Calculations on cubic SrAu4Sn12 in #204 with r2SCAN meta-GGA yield an absorption of a small sphere in water (400 to 700 nm) of 11 μm²/μm³ and an absorption of a small sphere in water (700 to 1350 nm) of 2.8 μm²/μm³.

Calculations on orthorhombic La3ScSb2 in #71 with r2SCAN+rVV10 yield a states at the Fermi level per eV per atom of its element (La 5d) of 1.11, a states at the Fermi level per eV per atom of its element (La 4f) of 0.085, a states at the Fermi level per eV per atom of its element (Sc 3d) of 0.99, a states at the Fermi level per eV per atom of its element (Sb 5s) of 0.011 and a states at the Fermi level per eV per atom of its element (Sb 5p) of 0.085.

Calculations on tetragonal TiPd6Hg in #123 with r2SCAN meta-GGA yield a nearest neighbours (Pd–Pd) of 2.72 Å, a nearest neighbours (Ti–Pd) of 2.72 Å and a nearest neighbours (Pd–Hg) of 2.78 Å.

With HSE06 hybrid DFT, we obtain for rhombohedral BaV(SO4)2 in #148 a sizes of the largest moments within atomic spheres (V) of 2.33 μB.

Calculations on cubic Ti3TlC in #221 with r2SCAN meta-GGA yield a largest spin moment within a sphere of 0.27 μB.

With r2SCAN meta-GGA, we obtain for triclinic Pd2Au3Bi2 in #2 a unscreened plasma energy of free electrons of 4.97 eV, a least unscreened plasma energy over polarisations of 4.23 eV, a lowest plasmon of 11.20 eV, a plasmonic quality −ε1/ε2 at 633 nm of 0.23, a sunlight absorbed by an opaque piece of 36 % and a daylight through a 10 nm film of 21 %.

Calculations on hexagonal Sr5V3O12Cl in #176 with r2SCAN shifted to the HSE06 gap yield an onset of direct absorption at 1 per μm of 5.64 eV, a theoretical onset above band gap of 0.05 eV, an onset of direct absorption at 10 per μm of 5.72 eV, a direct absorption at 589 nm of 0.00 per μm and an efficiency of an ideal solar cell 0.5 μm thick by direct absorption of 0.0 %.

Calculations on orthorhombic BaYAuSe2S in #63 with r2SCAN+rVV10 yield a mean electron mass of 0.76 m_e.

Calculations on monoclinic BaIr2In8 in #12 with r2SCAN meta-GGA yield a volume of 25.2 Å³/atom.

Calculations on hexagonal CrRh2 in #194 with r2SCAN meta-GGA yield a unscreened plasma energy of free electrons of 6.01 eV, a lowest plasmon of 9.27 eV, a plasmonic quality −ε1/ε2 at 633 nm of 0.31, a sunlight absorbed by an opaque piece of 28 %, a daylight through a 10 nm film of 11 % and a mean interband ε2 from 800 to 2500 nm of 62.

With r2SCAN meta-GGA, we obtain for rhombohedral LiTl(CO3)2 in #148 a mean Bader charge (Li) of 0.92 e, a mean Bader charge (Tl) of 1.75 e, a mean Bader charge (C) of 2.37 e and a mean Bader charge (O) of -1.24 e.

Calculations on tetragonal Sr2Zn3InGa4 in #115 with r2SCAN meta-GGA yield a shear modulus of 37.4 GPa, a Young's modulus of 92.1 GPa, a Poisson ratio of 0.23, a density of 6.03 g/cm³, a hydrostatic bulk modulus of 57.1 GPa and a universal anisotropy index of 0.23.

Calculations on orthorhombic BiSc2RuO8 in #65 with r2SCAN meta-GGA yield a largest spin moment within a sphere of 0.57 μB.

Calculations on orthorhombic FrRbSb3 in #69 with r2SCAN+rVV10 yield a mean Bader charge (Fr) of 0.73 e, a mean Bader charge (Rb) of 0.76 e and a mean Bader charge (Sb) of -0.50 e.

Calculations on triclinic La4Zr3O12 in #2 with r2SCAN meta-GGA yield an electrons per atom (filled shells, La 5d) of 1.1, a band centre from the valence band top (filled shells, La 5d) of -2.25 eV, an electrons per atom (filled shells, La 4f) of 0.2, a band centre from the valence band top (filled shells, La 4f) of -1.21 eV, an electrons per atom (filled shells, Zr 4d) of 1.7 and a band centre from the valence band top (filled shells, Zr 4d) of -2.67 eV.

Calculations on cubic Y2IrAg in #225 with r2SCAN meta-GGA yield a permittivity at 633 nm (ε1) of -0.60 and a permittivity at 633 nm (ε2) of 10.

Calculations on LaRhPdIn2 in P4/nmm with r2SCAN meta-GGA yield a reflectance (450 nm) of 47 %, a reflectance (550 nm) of 55 %, a reflectance (633 nm) of 56 % and a reflectance (650 nm) of 57 %.

With r2SCAN meta-GGA, we obtain for MnCoRuSn in F-43m an interband ε2 (3 eV) of 20 and an interband ε2 (5 eV) of 9.3.

Calculations on RbPSeS2 in Immm with r2SCAN + spin-orbit coupling yield a r2SCAN gap with the coupling of 1.63 eV.

Calculations on cubic CuCr4Se8 in #216 with r2SCAN meta-GGA yield an electrons per atom (filled shells, Cu 3d) of 9.6, a band centre from the Fermi level (filled shells, Cu 3d) of -2.34 eV, an electrons per atom (filled shells, Cr 3d) of 4.8, a band centre from the Fermi level (filled shells, Cr 3d) of -1.94 eV, an electrons per atom (filled shells, Se 4p) of 4.5 and a band centre from the Fermi level (filled shells, Se 4p) of -2.69 eV.

Calculations on Ti4NSe5 in C2/m with r2SCAN meta-GGA yield a mean Bader charge (Ti) of 1.63 e, a mean Bader charge (N) of -1.92 e and a mean Bader charge (Se) of -0.92 e.

With r2SCAN+rVV10, we obtain for tetragonal CuAuIn2Se4 in #121 a theoretical band gap of 0.00 eV.

With r2SCAN meta-GGA, we obtain for Sc6Se2S in P21/c a volume of 20.9 Å³/atom.

Calculations on CrMnPt2 in Pmmm with r2SCAN meta-GGA yield a states at Fermi level with spin-orbit coupling of 0.56 per eV per atom and a cohesive energy with spin-orbit coupling of 4.85 eV/atom.